Computed values

An In atom (neighbours O at 2.06, 2.09, 2.09 and 2.13 Å; nearest metal Zn at 3.20 Å; 2.48 Å from the defect) at an O vacancy (charge +2; the missing O was bonded to 1 In, 1 Ga and 1 Zn; nearest metals Zn at 2.1 Å, Ga at 2.4 Å, In at 2.5 Å, In at 3.0 Å and Zn at 3.0 Å) in amorphous mixed oxide of indium, gallium and zinc in the atomic proportions 4:2:3 was studied in LAK on r²SCAN geometries (remark: such values missed their lab check, which had only other elements; a learned potential made the glass), where its indium-115 quadrupolar coupling C_Q equals 164 MHz and its electric-field-gradient (EFG) asymmetry η equals 0.55.
Within ωB97M-V/SMD//B3LYP-D4, aqueous-phase HF attack cleaving the Hf–N linkage of the Hf(OH)3-NH2 cluster representing an oxidized hafnium nitride surface (3 further explicit waters, etchant at 1 mol/L, a path on which the metal first binds the new group) (remark: this method missed its lab check; the change with temperature is unreliable; the metal has fewer neighbors than in many solids, so may react far more easily than its film; the metal may hold too few waters; ωB97M-V's barriers on metals are below measured ones) is found to have a ΔG‡ at 80 °C (maximum rise in G from the reactants or any prior minimum) of 59.3 kJ/mol and a log10 of the Eyring rate constant per bond (s⁻¹) at 80 °C and 1 M etchant of 4.1.
Within PBE0-D3(BJ), gaseous BiCl2(NH2) is found to have a permanent dipole moment of 2.73 D, an ε_HOMO of -7.99 eV, a calculated E_gap (HOMO-LUMO) of 6.08 eV, a vibrational zero-point energy of 70.6 kJ/mol, a S° at T = 298 K of 366 J/(mol K) and a harmonic vibrational frequency of the most intense IR band of 537 cm-1.
Within r²SCAN + Landauer transport, P on the Ru site at the Σ3 (111)[1-10] symmetric tilt grain boundary of CsCl-type RuAl (3.24 solute atoms per nm²) (remark: this method missed its lab check on pure metals' clean boundaries; may not be converged) is found to have a segregation-induced change in GB specific resistance of 0.57 fΩ m², an AR of 2.08 fΩ m², a 1 − T̄ (T̄ = mean electron transmission probability) of 74.2 % and a ballistic Landauer conductance per unit area of 0.3574 ×10¹⁵ S/m².